amorphous Ga-Zn-O with Ga:Zn = 1:2, Ga atom (with a share of the trapped electrons; neighbours O at 1.87, 1.91 and 1.98 Å; nearest metal Zn at 2.37 Å; 2.91 Å from the defect) at interstitial H (charge -1; as a hydroxyl; nearest metals Zn at 2.3 Å, Zn at 2.4 Å, Zn at 2.4 Å, Zn at 2.7 Å and Ga at 2.9 Å) | r²SCAN (remark: a learned potential made the glass; it may ionize in a larger cell; metals trap two of the electrons, and in HSE06 such forms are almost never as stable as charge +1; includes a lasting rearrangement of the glass) | excess s-electron population in the atomic sphere over that of the same atom in the absence of the defect 0.12